First-principles data

| compound | space group | system | method | remark | result |
|---|---|---|---|---|---|
| NiRe2O8 | P-3m1 | - | HSE06 | doubtful: it includes the strain energy of another functional's geometry | ΔE_f -1.48 eV/atom |
| Al6BAs7 | R3m | - | r2SCANh | - | calculated width of the largest electronic gap close to E_F 1.097 eV; calculated energy separation between the highest filled and lowest empty states 1.097 eV |
| Zr6CN2 | P-31m | (10-10) slab, film thickness 14.7 Å | PBEsol | - | E_surf 2.08 J m⁻² |
| HfCo2NiSi5 | P3m1 | - | HSEsol | - | N(E) within ~0.4 eV of E_F 0.274 states/eV per atom |
| PtAu | P4/nmm | - | PBEsol | - | ΔE_f 0.03 eV/atom |
| Ca3PdCu | P2_1/m | - | PET-MAD-S 1.6 (machine-learned potential) | - | Voigt–Reuss–Hill shear modulus 14.81 GPa; polycrystalline Young's modulus (Hill) 38.99 GPa; Poisson's ratio (Voigt–Reuss–Hill average) 0.316; longitudinal sound velocity v_l (polycrystalline) 3.851 km s⁻¹; transverse acoustic velocity v_T in polycrystalline form 1.996 km s⁻¹; Debye temperature (elastic) 224.8 K |
| La3AuAg3 | Imm2 | (100) surface, 9.3 Å film | HSE03 | - | calculated electronic band gap 0.00 eV |
| Zr5Cu2Al | I4/mmm | (100) slab, film thickness 4.3 Å | PET-MAD-S 1.6 (machine-learned potential) | - | E_surf 1.62 J m⁻² |
| InGaAl4Sb6 | Pm | - | r2SCAN | - | lattice parameter along the a axis 7.637 Å; b 4.406 Å; unit cell dimension c 10.78 Å |
| Mo2PtC | P-3m1 | (10-10) surface, 7.5 Å film | v2-sregTM | - | N(E) within ~0.2 eV of E_F 0.672 states/eV per atom |
| CrFe2Pd8 | C2/m | (001) slab, film thickness 11.6 Å | PBEsol | not the ground state | N(E) within ~0.2 eV of E_F 1.101 states/eV per atom; spin polarization P close to the Fermi level 0.03 %; highest spin magnetic moment among all atomic sites 3.357 μ_B |
| LaTi2Ga4 | I4/mmm | (101) slab, film thickness 12.7 Å | r2SCAN | - | E_surf 1.30 J m⁻² |